Computed values

Q: What does HSE06+D3 give for SnS2Br2 (P21/c)?
A: The computed E_g^dir is 2.60 eV, the crystal density is 4.48 g/cm3 and the energy above the convex hull of competing phases is 68 meV per atom.

Task: estimate the HSE result for K3BN2 (P2_1/c, #14).
Answer: computed E_g^dir 2.77 eV

Q: What does r²SCAN give for perovskite CsCaH3 (Pm-3m, #221)?
A: The computed E_g^dir is 3.64 eV.

Experiment gives MgCl2 (R-3m) a band gap of 9.2 eV.
Task: estimate the r2SCAN+rVV10 result for CdCl2-type MgCl2.
Answer: computed E_g^dir 6.37 eV

Q: What does HSE give for CsSbO2 (C2/c, #15)?
A: The computed E_g^dir is 3.47 eV.

Q: What does HSE give for K4In2O3 (C2/m, #12)?
A: The computed E_g^dir is 1.19 eV.

Q: What does HSE give for ScNbN2Br2 (P2/c, #13)?
A: The computed E_g^dir is 2.47 eV.

Q: What does r2SCAN+D3 give for LaLuBr2F4 (R3m)?
A: The computed E_g^dir is 4.68 eV.

Task: estimate the HSE result for ThN2H2 (Pnma).
Answer: computed E_g^dir 4.01 eV

Q: What does r²SCAN give for ThNCl (P4/nmm, #129)?
A: The computed E_g^dir is 3.17 eV.

Task: estimate the HSE result for AgGaTeS (Pmm2).
Answer: computed E_g^dir 0.42 eV

Q: What does HSE give for ZnMo3S4 (P1)?
A: The computed E_g^dir is 1.78 eV.

Task: estimate the r²SCAN result for Li3MgAlTe2S2 (Pnma).
Answer: computed E_g^dir 2.71 eV

In the lab, BeAl2O4 (Pnma) shows a band gap of 9.0 eV (approximate value).
Task: estimate the HSE result for BeAl2O4 (Pnma).
Answer: computed E_g^dir 8.33 eV

Q: What does HSE give for Tl2SrXeS2 (P-3m1)?
A: The computed E_g^dir is 2.52 eV.

Task: estimate the HSE result for TiP2O7 (P2_1, #4).
Answer: computed E_g^dir 4.82 eV

Q: What does HSE give for PbSiTeO6 (P312)?
A: The computed E_g^dir is 4.00 eV.

Task: estimate the HSE result for BiAsO4 (I41/a).
Answer: computed E_g^dir 4.57 eV

Q: What does HSE give for Cs3Sc2Br9 (P63/mmc)?
A: The computed E_g^dir is 4.16 eV.

As measured, BaTa2O6 (tetragonal, P4/mbm) has a band gap of 3.8 eV.
Q: What does r²SCAN give for BaTa2O6 (P-31m, #162)?
A: The computed E_g^dir is 4.98 eV.

Q: What does BEEF-vdW give for Ba2(PO4)I (P2_1/c, #14)?
A: The computed E_g^dir is 4.47 eV.

Task: estimate the r2SCAN+rVV10 result for Sc2Po3 (R-3m, #166).
Answer: computed E_g^dir 1.06 eV

Q: What does r²SCAN give for NaScHfO4 (Pmc2_1, #26)?
A: The computed E_g^dir is 4.70 eV.

Q: What does HSE give for BaSeS (C2/m, #12)?
A: The computed E_g^dir is 2.41 eV.